{"compound": "gallium nitride (GaN)", "system": "Ca substituting for Ga adjacent to S substituting for N, charge +1, spin 1/2, about Cs symmetry, nucleus: Ga with 4 N at 1.92 to 1.95 Å, 1.95 Å from the atom with the most spin, mean of 2 alike", "method": "HSE06", "remark": "the isotropic part lacks core polarization", "A_iso(⁶⁹Ga) [MHz]": -97.7, "Ga-69 dipolar hyperfine constant A_dip (A∥ = A_iso + 2A_dip) [MHz]": 1.16}